Simulation summary

BeCu2SnTe4 (beryllium copper tin telluride) (I-4)
functional: PET-MAD-S 1.6 (machine-learned potential)
remark: without LO-TO splitting
highest optical phonon frequency at Γ: 413 cm-1

Sc2OsPd intermetallic (P4/mmm)
functional: HSE06
remark: without LO-TO splitting
highest optical phonon frequency at Γ: 344 cm-1